tetragonal Pt$_4$Cu$_3$ (space group #139), (100) surface plane, t$_{film}$ = 4.1 Å
functional: HSE06
workfunction: 4.9 eV

hexagonal Ta$_2$V$_3$Sn (space group #194), Ga replacing Sn ($\mathrm{Ga_{Sn}}$), dopant: Ga, 25%
functional: HSEsol
mean density of states in a window of roughly ±0.4 eV centred on E$_F$: 0.825 states/eV per atom

orthorhombic CoNi$_{14}$Cu (space group #38)
functional: PBEsol
length of lattice vector a: 8.031 Å
unit-cell parameter b: 4.903 Å
lattice parameter c: 8.486 Å

hexagonal Mg$_3$Y$_3$Zn$_2$Al (space group #189), (10$\bar{1}$0) surface plane, t$_{film}$ = 13.1 Å
functional: r2SCAN+SOC
remark: doubtful: it includes the strain energy of another functional's geometry
surface energy σ: 1.3 J m⁻²

tetragonal K$_2$TlVSe$_4$ (space group #121), (001) surface plane, t$_{film}$ = 7.6 Å
functional: HSE06
⟨d$_{NN}$⟩: 2.589 Å
height difference between the highest and lowest nuclei in the film: 7.244 Å
shortest interatomic distance: 2.217 Å

face-centered tetragonal indium metal
functional: r²SCAN
mean density of states in a window of roughly ±0.4 eV centred on E$_F$: 0.480 states/eV per atom

Nb3MoCN2 (space group Immm)
functional: PET-MAD-S 1.6 (machine-learned potential)
remark: without LO-TO splitting
highest Γ-point phonon frequency: 593 1/cm

HfTiSi, slab model of the (101) surface, ca. 10 Å thick, in the ordered crystal's own setting
functional: HSE06
theoretical E$_{gap}$: 0.0 eV